First-principles data

Crystal, System, Method, Remark, Thermodynamic threshold (T = 0 K) [eV]
gas-phase dissociative electron attachment e⁻ + ZnCl(dmp) → Zn(dmp)⁻ (rearranged) + Cl, dmp: 3-dimethylaminopropyl, B2GP-PLYP-D3(BJ)//ωB97X-D3(BJ), not checked against measurements, 4.42
dissociative electron attachment to gas-phase IrF(CO)₃ yielding Ir(CO)₃⁻ + F, -, ωB97M-V//ωB97X-D3(BJ), not checked against measurements; far from the other functionals, 2.29